DFT results

At the r²SCAN+rVV10 level, the band of the O-H stretch of weakly hydrogen-bonded OH bonded to Si (the lower in wavenumber of 2 such; one mode per cell) at the reacting site before the step O-HfBr3* + NH3 → O-HfBr2(NH2)* + HBr (earlier: HfBr4 binds at O-H and loses Br as HBr) on α-cristobalite SiO2(101) with 4.9 single silanols per nm² (1.6 nm² cell) (remark: not checked against measurements) shows an out-of-plane IR intensity per cell of 120 km/mol. At the r²SCAN+rVV10 level, the band of the Ge-Si stretch of SiH2 bonded to Cl and Ge (one mode per cell) at the reacting site after the step SiH2Cl2(g) → SiH2Cl* + Cl* (at neighbouring atoms of two dimers in one row (bare Ge and bare Ge)) on (001) face of silicon (2×1 structure, rest of the surface covered with H) (slab model with a cell area of 2.4 nm²) (remark: not checked against measurements; the product may have lower forms) shows an out-of-plane IR intensity per cell of 0.1 km/mol.